Compound; Case; Method; Remark; Minimum log10 ratio of the uptake rate on Cu(110) to that on SiOCH at 150 °C; Upper limit of log10(R_Cu(110)/R_SiOCH) for uptake at 150 °C
bare Cu(110) versus methylated amorphous SiO2 (a model of SiOCH), with 2.8 Si-CH3 and 1.4 OH per nm²; initial uptake of bis(ethylcyclopentadienyl)ruthenium with no inhibitor, precursor at 10 Pa; transition-state theory on r²SCAN+rVV10 (no better than guessing on published processes); "this method missed its lab check on sticking probabilities; first steps on ideal surfaces, not a film's selectivity; one patch of a glass that a learned potential made; the limits are for a further step that takes 1 s or no time; the slab may have a lower form; this approach missed its lab check on selectivity; uptake on Cu(110) may be too high; uptake on SiOCH may be too high"; 18.8; 22.8